Computed values

transition-state theory on ωB97M-V//r²SCAN+rVV10 predicts that the reaction O-Mo(NtBu)2(NMe2)* + H2O → O-Mo(NtBu)(NHtBu)(NMe2)(OH)* (addition across a double bond; following O-H* + Mo(NtBu)2(NMe2)2 → O-Mo(NtBu)2(NMe2)* + HNMe2; the grafted Mo is bonded to one O of the surface) on hydroxylated (101) surface of α-cristobalite SiO₂, 4.9 OH nm⁻², all single silanols (1.63 nm² cell) (remark: not checked against measurements) has a log10 of the rate of crossing the barrier in s⁻¹ (from the gas at 1 Torr, per free site, 100 °C) of 1.9, a log10 of the rate of crossing the barrier in s⁻¹ (from the gas at 1 Torr, per free site, 200 °C) of 1.8, a log10 of the rate of crossing the barrier in s⁻¹ (from the gas at 1 Torr, per free site, 300 °C) of 1.8, a log10 of the rate of crossing the barrier in s⁻¹ (from the gas at 1 Torr, per free site, 400 °C) of 1.8, a log10 of the rate constant of crossing the barrier in s⁻¹ (from the adsorbed state, 100 °C) of 4.9 and a log10 of the rate constant of crossing the barrier in s⁻¹ (from the adsorbed state, 200 °C) of 6.5.